Q: What does r²SCAN give for VAlCa2O5 (Ima2, no. 46)?
A: The atomic volume is 11.9 Å3/atom.

Task: estimate the HSE06+D3 result for InAsS3 (Cmc2_1, no. 36).
Answer: theoretical E_g (direct) 2.00 eV, theoretical E_g (with SOC) 1.38 eV, volumetric mass density 4.58 g cm⁻³ and signed distance to the hull of all other phases (positive above) 31 meV atom⁻¹

Q: What does vdW-DF3-opt2 give for Bi2GeS4 (R-3m, no. 166)?
A: The atomic volume is 24.2 Å3/atom.

Q: What does r2SCAN+U give for VZnLiO4 (R3, no. 146)?
A: The heat of formation is -2.26 eV/atom.

Task: estimate the r²SCAN result for Th4Y (Immm, no. 71).
Answer: heat of formation 0.04 eV/atom

Task: estimate the r²SCAN result for a (10-12)-oriented NiLiSb2 surface (P-3m1, no. 164) (no spin).
Answer: WF 4.25 eV

Task: estimate the r2SCAN+rVV10 result for a (01-12)-oriented BiErO3 surface (R3c, no. 161).
Answer: E_surf 0.93 J m-2

Q: What does r²SCAN give for a (111)-oriented PdNiTe surface (Pnma, no. 62) (no spin)?
A: The WF is 4.78 eV.

Task: estimate the r²SCAN result for TaScGe (I4/mmm, no. 139).
Answer: heat of formation -0.64 eV/atom

Q: What does RPA on RPBE's orbitals, for r2SCAN's lowest face give for ZrCaSb (P4/nmm, no. 129)?
A: The surface energy γ (RPA) is 0.58 J m-2.

Task: estimate the HSE06 result for TiYSbO6 (P312, no. 149).
Answer: theoretical E_gap 4.64 eV

Task: estimate the r²SCAN result for the C interstitial (C_{i}) in NbAsTe (Immm, no. 71).
Answer: E_bind (single C interstitial) -2.64 eV, volume occupied by a single inserted C atom 21.3 Å^3 and net spin moment change of the simulation cell after inserting one carbon atom 0.00 μB

Q: What does r2SCAN+rVV10 give for Ti3CBi (Cmcm, no. 63)?
A: The atomic volume is 16.0 Å3/atom.

Task: estimate the r²SCAN result for Au4Pd4Mg (I4/mmm, no. 139).
Answer: atomic volume 16.1 Å3/atom

Task: estimate the rev-vdW-DF2 result for Y3C (Immm).
Answer: total magnetic moment per atom 0.00 Bohr magnetons per atom

Task: estimate the r²SCAN result for Pd3TlO4 (Fm-3m, no. 225).
Answer: atomic volume 13.9 Å3/atom

Task: estimate the PBEsol result for a (21-30)-oriented NiMgHo surface (P-62m, no. 189) (no spin).
Answer: E_surf 1.24 J m-2

Q: What does r2SCAN+rVV10 give for a (10-10)-oriented Tl3Pd2La3 surface (P-62m, no. 189)?
A: The WF is 3.54 eV.

Task: estimate the r²SCAN result for VTaC2 (R-3m, no. 166).
Answer: total magnetic moment per atom 0.00 Bohr magnetons per atom

Task: estimate the r²SCAN result for V3CAs (Cmcm, no. 63).
Answer: shear modulus 87 GPa and E-modulus 229 GPa

Q: What does r2SCAN+rVV10 give for the (11-1) surface of Sc5S2 (C2/c)?
A: The WF is 3.23 eV.

Q: What does r²SCAN give for Ti5In2N3 (R-3m, no. 166)?
A: The shear modulus is 108 GPa and the E-modulus is 266 GPa.

Q: What does r2SCAN+rVV10 give for ZnC6O8N2·2H2O (C2/c, no. 15)?
A: The bulk modulus K is 24 GPa.

Q: What does r2SCAN+U give for a (110)-oriented GaFeMgO4 surface (P4_122, no. 91)?
A: The ionization potential (IP) is 5.28 eV.

Task: estimate the r²SCAN result for In2Ag2Ba (Pnma, no. 62).
Answer: heat of formation -0.36 eV/atom

Q: What does r²SCAN give for HfGeTe4 (Cmc2_1, no. 36)?
A: The electron density-of-states effective mass is 0.70 m0, the hole density-of-states effective mass is 0.53 m0, the average hole effective mass (r2SCAN) is 0.47 m0, the closest approach in energy of the next band to the lowest conduction band in the vicinity of the CBM is 0.00 eV, the lightest principal electron mass is 0.35 m0 and the electron effective mass in the heaviest direction is 0.53 m0.

Q: What does r²SCAN give for ZnY2S4 (Pnma, no. 62)?
A: The heat of formation is -1.99 eV/atom.

Q: What does r²SCAN give for the (011) surface of Lu2Ni2Al (Immm) (no spin)?
A: The E_surf is 1.55 J m-2.

Task: estimate the r²SCAN result for Y2O4 (C2/m, no. 12).
Answer: self-trapped hole level depth 2.08 eV and stabilisation energy of the self-trapped hole relative to the delocalised hole 0.814 eV

Q: What does r²SCAN give for a (102)-oriented MgPt7S8O32 surface (P-1, no. 2) (remark: may be polar)?
A: The E_surf is 0.52 J m-2.

Q: What does r2SCAN+rVV10 give for the (001) surface of NaIn2PSe2 (I-4m2)?
A: The ionization potential (IP) is 3.33 eV.

Task: estimate the r²SCAN result for CeK2O3 (C2/m, no. 12).
Answer: bulk modulus K 66 GPa